First-principles data

According to r²SCAN, H migration by the interstitial mechanism in HfO2 in Pca21 (path: the lowest for long-range travel along one line, charge +1) (remark: a rival form or path lies close; not checked against measurements) has a minimum eigenvalue of ΔP<sub>ij</sub> = P<sub>ij</sub>(saddle) − ⟨P<sub>ij</sub>(ground state)⟩, averaged over orientations, P being the elastic dipole tensor (positive for expansion) of -1.9 eV, a middle principal value of the elastic dipole difference between the transition state and the orientational average of the ground state, positive for expansion of -1.6 eV and a largest principal value of the saddle-point elastic dipole tensor relative to the orientationally averaged ground-state dipole tensor (positive for lattice expansion) of 5.2 eV.